MACE-MPA-0 (machine-learned potential) predicts that Ga6As4BiSb (P-4m2) (1 + 1 superlattice) has an E_f of -0.23 eV atom⁻¹.

PBE predicts that Ga3AlP2SbAs (Pm) (2 + 2 superlattice) has an E_f of -0.32 eV atom⁻¹.

PBE+D3(BJ) gives RbLiSe (P4/nmm) (remark: doubtful: it includes the strain energy of another functional's geometry) an E_f of -1.24 eV atom⁻¹.

PBE gives Sc2InN3 (Immm) an E_f of -1.14 eV atom⁻¹.

PET-OMat-S (machine-learned potential) predicts that Sn2Mn3V3 (P-6m2) has an E_f of -0.01 eV atom⁻¹.

MACE-MPA-0 (machine-learned potential) gives HfGeSi2O8 (Imm2) (1 + 1 superlattice) an E_f of -2.65 eV atom⁻¹.

PET-OMAD-S+D3(BJ) (machine-learned potential) gives AlIn2N3 (P3m1) an E_f of -0.46 eV atom⁻¹.

PBE gives Lu2ScLaO6 (P3m1) (2 + 2 superlattice) an E_f of -3.45 eV atom⁻¹.

PBEsol predicts that Sn4TeSeS6 (C2) (1 + 1 superlattice) has an E_f of -0.27 eV atom⁻¹.

In the lab, CdSeO4 (phase not stated) shows a formation enthalpy of -634.12 kJ/mol (298.15 K, solution calorimetry). rSCAN predicts that CdSeO4 (Cmcm) (remark: doubtful: it includes the strain energy of another functional's geometry) has an E_f of -0.96 eV atom⁻¹.

r²SCAN predicts that V2MoHfO8 (C222) (1 + 1 superlattice) (remark: doubtful: it includes the strain energy of another functional's geometry) has an E_f of -2.74 eV atom⁻¹.

LDA predicts that Zn4TeSeS2 (Pm) (2 + 2 superlattice) has an E_f of -0.70 eV atom⁻¹.

MACE-MPA-0 (machine-learned potential) gives a freestanding sheet of GeSb2Te4 (remark: doubtful: it includes the strain energy of another functional's geometry) an E_f of -0.13 eV atom⁻¹.

PBE gives VScSiGe (P2_1) (2 + 2 superlattice) an E_f of -0.52 eV atom⁻¹.

PBEsol predicts that ordered CdSe0.5Te0.5 (P3m1) has an E_f of -0.45 eV atom⁻¹.

PW91 predicts that AlIn2BN4 (P3m1) (1 + 1 superlattice) has an E_f of -0.33 eV atom⁻¹.

LDA predicts that BaSrPt2As2 (P-3m1) (1 + 1 superlattice) has an E_f of -1.00 eV atom⁻¹.

r²SCAN gives MnCoPt3Ni3 (Pmm2) (1 + 1 superlattice) (remark: doubtful: it includes the strain energy of another functional's geometry) an E_f of -0.26 eV atom⁻¹.

LDA predicts that Nb3CN2 (P-6m2) has an E_f of -1.31 eV atom⁻¹.

r²SCAN predicts that NiCoSi2Ge2 (P4mm) (1 + 1 superlattice) (remark: doubtful: it includes the strain energy of another functional's geometry) has an E_f of -0.23 eV atom⁻¹.

PBE+D3(BJ) gives a freestanding sheet of ZrSeTe an E_f of -0.98 eV atom⁻¹.

r²SCAN predicts that Mg2CdZnSe2S2 (Cm) (4 + 4 superlattice) has an E_f of -1.07 eV atom⁻¹.

LDA predicts that Zn2GeS4 (I-42m) has an E_f of -0.68 eV atom⁻¹.

PET-MAD-S 1.6+D3(BJ) (machine-learned potential) gives a freestanding sheet of ZrSSe an E_f of -1.65 eV atom⁻¹.